## hexagonal Fe₃Rh in P6₃/mmc
DFT-r2SCAN results
volume per atom: 12.9 Å^3/atom

## tetragonal LiCuO(110) surface in I4/mmm
the study of adsorption in HSE06 (starting from r2SCAN's structures) results
CO adsorption energy (HSE06): 0.12 eV

## NbAsO4 in Pnna, (010) surface
DFT-r2SCAN results
remark: may be polar
surface energy: 1.06 J m⁻²

## chalcopyrite CuGaSe₂
r2SCAN+rVV10 results
mass per unit volume: 5.62 g/cm3
signed distance to the hull of all other phases (positive above): -39 meV per atom
atomization energy per atom: 3.70 eV per atom
observed: density = 5.56 g/cm³ (chalcopyrite), cohesive energy = 3.456 eV per atom (mass spectrometry)

## monoclinic Zr₆Sb₂N(20-1) surface in C2/m
DFT-r2SCAN results
vacuum work function: 3.78 eV

## orthorhombic La₆Ir₃Pd(100) surface in Amm2
DFT-r2SCAN results
surface energy: 0.61 J m⁻²

## KAg3Ta12O32 in P222
DFT-HSE06 results
volume per atom: 11.1 Å^3/atom

## monoclinic Y₃AsTe₃(001) surface in P2₁/m
RPBE results
DFT (RPBE) adsorption energy for H*: 0.69 eV
OH adsorption energy using the revised PBE functional of Hammer, Hansen and Nørskov: 0.03 eV
RPBE ΔΔE_ads (H − OH): 0.66 eV

## monoclinic Ni₂Co(PO₄)₂ in P2₁
r2SCAN+U results
theoretical smallest direct gap: 3.68 eV

## In3AlN4 in Cm
DFT-r2SCAN results
modulus of rigidity: 68 GPa
elastic modulus: 177 GPa

## AgHf4N3 in R-3m
DFT-r2SCAN results
volume per atom: 13.8 Å^3/atom

## orthorhombic YInTe₃ in Ama2
DFT-HSE06 results
theoretical smallest direct gap: 1.59 eV
theoretical band gap with SOC: 1.19 eV